Computed values

* GeMgO3 in R3, R3 order with 88% unlike pairs: AM05 mean electron effective mass 0.33 m_e
* MgBi2O4 in C2/m, at 1.5 GPa: PBEsol mean electron effective mass 0.71 m_e